First-principles data

We ran r2SCAN on monoclinic Cu$_2$VO$_5$ [P2$_1$/c, monoclinic] and found that its heat of formation is -1.47 eV atom⁻¹.

When monoclinic Sb$_2$SiS$_5$ [P2/c, monoclinic] is calculated with r²SCAN+rVV10, the heat of formation is -0.45 eV atom⁻¹.

When tetragonal AgFeSiO$_4$ [I-4, tetragonal] is calculated with r²SCAN+U, the heat of formation is -1.92 eV atom⁻¹.

When monoclinic BaPdAl$_2$O$_5$ [C2, monoclinic] is calculated with r2SCAN, the heat of formation is -2.62 eV atom⁻¹.

We ran r2SCAN on tetragonal CrTa$_2$S$_2$ [I4/mmm, tetragonal] and found that its heat of formation is -0.63 eV atom⁻¹.

When triclinic AgTiNbO$_5$ [P-1, triclinic] is calculated with r2SCAN, the heat of formation is -2.54 eV atom⁻¹.

When orthorhombic HfGe$_4$Bi$_5$ [Pma2, orthorhombic] (no spin) is calculated with r²SCAN+rVV10, the heat of formation is -0.07 eV atom⁻¹.

We ran r2SCAN on orthorhombic MgRu$_2$O$_5$ [Imm2, orthorhombic] and found that its heat of formation is -1.50 eV atom⁻¹.

We ran HSE06+D3 on monoclinic CuCdAlTe$_3$ [Cm, monoclinic] and found that its heat of formation is -0.41 eV atom⁻¹.

When triclinic Ni$_2$CrGeO$_6$ [P1, triclinic] is calculated with r²SCAN+U, the heat of formation is -1.67 eV atom⁻¹.

When monoclinic Cr$_2$RuS$_5$ [Cc, monoclinic] is calculated with r²SCAN+rVV10, the heat of formation is -0.73 eV atom⁻¹.

When monoclinic YScF$_6$ [P2$_1$/m, monoclinic] is calculated with r2SCAN, the heat of formation is -4.35 eV atom⁻¹.

We ran r²SCAN+U on triclinic Cu$_2$NiWO$_5$ [P-1, triclinic] and found that its heat of formation is -1.43 eV atom⁻¹.

We ran r²SCAN+rVV10 on Ni2FeSe3 [Pmmn] and found that its heat of formation is -0.30 eV atom⁻¹.

We ran r2SCAN on tetragonal Cr$_5$Al$_2$Si [I4/mcm, tetragonal] and found that its heat of formation is -0.07 eV atom⁻¹.

When monoclinic AlSiO$_2$N [Cc, monoclinic] is calculated with r2SCAN, the heat of formation is -2.27 eV atom⁻¹.

In experiments on FeVO4 (P-1), the formation enthalpy is -277.72 kcal/mol (298 K). When monoclinic FeVO$_4$ [Pc, monoclinic] is calculated with r²SCAN+U, the heat of formation is -2.00 eV atom⁻¹.

When monoclinic La$_2$NbO$_4$ [P2/m, monoclinic] is calculated with r2SCAN, the heat of formation is -3.20 eV atom⁻¹.

We ran r²SCAN+rVV10 on monoclinic Au$_2$Sc$_2$SnS$_4$ [C2/m, monoclinic] and found that its heat of formation is -1.29 eV atom⁻¹.

When V3NiSb5 [P21] is calculated with r²SCAN+rVV10, the heat of formation is -0.19 eV atom⁻¹.

When monoclinic Ta$_3$Pt$_4$C [Pm, monoclinic] is calculated with r2SCAN, the heat of formation is -0.71 eV atom⁻¹.

When monoclinic KGeSe$_3$ [Cc, monoclinic] is calculated with r2SCAN, the heat of formation is -0.69 eV atom⁻¹.

We ran r2SCAN on cubic Ti$_2$RuOs [Fm-3m, cubic] and found that its heat of formation is -0.82 eV atom⁻¹.

When tetragonal Ta$_2$N$_3$ [P-4m2, tetragonal] is calculated with r2SCAN, the heat of formation is -1.25 eV atom⁻¹.